DFT results

Ca2Pd2Cu (Fdd2), (100) face, 4.8-Å-thick slab; PBEsol; DOS within ~0.2 eV of EF: 0.338 states/eV per atom
WTi2VC4 (R3m), (11-20) face, 6.0-Å-thick slab; HSE06; DOS within ~0.2 eV of EF: 0.282 states/eV per atom
Ba3Au4 (Immm), (100) face, 10.9-Å-thick slab; HISS; DOS within ~0.2 eV of EF: 0.515 states/eV per atom
Ru4RhAl5 (P4/m), (110) face, 9.4-Å-thick slab; PBEsol; DOS within ~0.2 eV of EF: 0.861 states/eV per atom